nickel monosilicide (Pnma, orthorhombic), randomly distributed Hf_Si substitutional defects, Si-site fraction 6%, overall site fraction 3.1/100
functional: DFT (PBEsol)
remark: many defects may have changed form on relaxing
typical d_NN(Hf–Hf): 4.37 Å
typical separation of Hf from its nearest Si neighbour: 2.76 Å
typical separation of Hf from its nearest Ni neighbour: 2.45 Å
typical d_NN(Si–Si): 2.65 Å
typical separation of Si from its nearest Ni neighbour: 2.27 Å
typical d_NN(Ni–Ni): 2.60 Å